Calculated properties

Si(111) with all top-layer Si atoms singly H-terminated, reaction Si-H* + SiH3(NiPr2) → Si-SiH3* + HNiPr2 (ligand exchange on a hydrogen-ended surface), cell area 1.15 nm² by r2SCAN+rVV10 -> length of the new Si-Si bond in the product 2.34 Å